PBE0-D3(BJ) on r2SCAN+rVV10 geometries run on vitreous La2Si2O7, reaction Si-O + H2S → Si-SH + H-O of one molecule with one Si-O bond, single typical site: bond length 1.66 Å, Si under attack with 4 O neighbors, departing O with 2 Si neighbors and a bond angle of 118° (remark: not checked against measurements; a learned potential made the glass; other bonds change too; the search is unsure in glasses with a metal) finished: insertion energy of the intact molecule from the gas phase to a site beside the bond in the empty glass = 1.14 eV
PBE0-D3(BJ) on r2SCAN+rVV10 geometries run on vitreous In2O3, reaction In-O + H2 → In-H + H-O of one molecule with one In-O bond, one representative scissile bond (2.11 Å), attacked In centre bound to 5 O, leaving-group O bound to 4 In at 99°, 117° and 126° to the scissile bond (remark: not checked against measurements; a learned potential made the glass; other bonds change too; the search is unsure in glasses with a metal) finished: insertion energy of the intact molecule from the gas phase to a site beside the bond in the empty glass = 1.38 eV